Computed values

With r2SCAN meta-GGA, we obtain for cubic Laves phase GdFe2 a shear modulus of 27 GPa and a Young's modulus of 74 GPa.
Calculations on Y3Ir2Pt2Ga4 (Immm) with DFT (PBE) yield a shear modulus of 27 GPa and a Young's modulus of 75 GPa.